{"formula": "NbC/AlN/GaN heterostructure under −2.4% strain with a 14-monolayer barrier and In in plane 4 of the channel", "xc": "PBEsol", "remark": "planes in order from the GaN", "two-dimensional carrier density n2D [10¹²/cm²]": 25.3, "mean barrier height ⟨ΦB⟩ [eV]": 2.08, "minimum buckling height of the nitride planes [Å]": 0.60, "2DEG depth z_2DEG [Å]": 7.87, "sub-band splitting [eV]": 1.17}
{"formula": "NbN/AlN/GaN structure at +0% strain with an 8-monolayer-thick barrier and In in channel monolayer 4", "xc": "PBE", "remark": "planes in order from the GaN", "two-dimensional carrier density n2D [10¹²/cm²]": 23.4, "mean barrier height ⟨ΦB⟩ [eV]": 1.60, "minimum buckling height of the nitride planes [Å]": 0.58, "2DEG depth z_2DEG [Å]": 7.87, "sub-band splitting [eV]": 0.999}
{"formula": "TiC on nitride planes Al·Al·Al·Al·Al·Al·Al·Al·Al·Al on GaN at −2.2% strain, In in channel plane 5", "xc": "LDA", "remark": "planes in order from the GaN", "two-dimensional carrier density n2D [10¹²/cm²]": 8.88, "mean barrier height ⟨ΦB⟩ [eV]": 2.52, "minimum buckling height of the nitride planes [Å]": 0.59, "2DEG depth z_2DEG [Å]": 10.1, "sub-band splitting [eV]": 1.02}
{"formula": "Zr on nitride planes Al·Al·Al·Al·Al·Al·Al·Al·Al·Ga on GaN at +0.5% strain, In in channel plane 4", "xc": "PBEsol", "remark": "planes in order from the GaN", "two-dimensional carrier density n2D [10¹²/cm²]": 33.8, "mean barrier height ⟨ΦB⟩ [eV]": 1.42, "minimum buckling height of the nitride planes [Å]": 0.55, "2DEG depth z_2DEG [Å]": 7.38, "sub-band splitting [eV]": 0.963}
{"formula": "HfN on nitride planes Al·Al·Al·Al·Al·In·Al on GaN at +0% strain, In in channel plane 5", "xc": "PBE", "remark": "planes in order from the GaN", "two-dimensional carrier density n2D [10¹²/cm²]": 10.3, "minimum buckling height of the nitride planes [Å]": 0.57, "2DEG depth z_2DEG [Å]": 10.2, "sub-band splitting [eV]": 0.639}
{"formula": "TiN/7 ML AlN/GaN at +0% strain with In in channel plane 2", "xc": "PBE", "remark": "planes in order from the GaN", "two-dimensional carrier density n2D [10¹²/cm²]": 11.7, "mean barrier height ⟨ΦB⟩ [eV]": 1.80, "minimum buckling height of the nitride planes [Å]": 0.58, "2DEG depth z_2DEG [Å]": 3.90}
{"formula": "scandium on thirteen monolayers of aluminum nitride on GaN at a strain of +0% with indium in atomic plane 2 of the channel", "xc": "PBE", "remark": "planes in order from the GaN", "two-dimensional carrier density n2D [10¹²/cm²]": 42.5, "mean barrier height ⟨ΦB⟩ [eV]": 1.35, "minimum buckling height of the nitride planes [Å]": 0.57, "2DEG depth z_2DEG [Å]": 3.67, "sub-band splitting [eV]": 0.881}
{"formula": "Hf on nitride planes Al·Al·Al·Al·Al·Al·Al·Al·Al·Al·Al·Ga on GaN at +0% strain, In in channel plane 3", "xc": "PBE", "remark": "planes in order from the GaN", "two-dimensional carrier density n2D [10¹²/cm²]": 29.1, "mean barrier height ⟨ΦB⟩ [eV]": 1.72, "minimum buckling height of the nitride planes [Å]": 0.57, "2DEG depth z_2DEG [Å]": 5.79, "sub-band splitting [eV]": 0.968}
{"formula": "12-monolayer aluminum nitride film sandwiched between TaC and −2%-strained GaN with indium in channel plane 2", "xc": "LDA", "remark": "planes in order from the GaN", "two-dimensional carrier density n2D [10¹²/cm²]": 21.4, "mean barrier height ⟨ΦB⟩ [eV]": 2.25, "minimum buckling height of the nitride planes [Å]": 0.58, "2DEG depth z_2DEG [Å]": 3.47, "sub-band splitting [eV]": 1.06}